r2SCAN run on Li₄TlBiO₆ [C2] finished: electron effective mass = 0.43 electron masses